Calculated properties

formula  case  theory  new Cl–Al bond length in the product [angstrom]
α-AlF3(01-12) with an added AlF3 monomer  ligand transfer F* + AlCl2(CH3) → Cl* + AlFCl(CH3), which hands Cl to the added Al atom (originally bonded to 5 F), 1.92 nm² surface cell  r2SCAN+rVV10  2.34